Calculated properties

Formula & Case & Functional & Remark & Log10 of the rate constant of the reaction from the adsorbed state in s⁻¹ (250 °C) \\
\hline
amorphous HfO2 with 6.7 OH per 100 Å² of surface & reaction [C6H5N]H* + ZrCp(NMe2)3 → [C6H5N]Zr(C5H5)(NMe2)2* + HNMe2 (ZrCp(NMe2)3 = (cyclopentadienyl)tris(dimethylamido)zirconium) at a full inhibitor layer of aniline (bound by aniline + OH* → C6H6N* + H2O; 4.2 per nm²), 1.19 nm² surface unit cell, gas-phase pressure of 10 Pa & transition-state theory on rev-vdW-DF2//r²SCAN+rVV10 & not checked against measurements; from a constrained structure, not a true saddle; one patch of a glass that a learned potential made; with estimated vibrations & -25.3 \\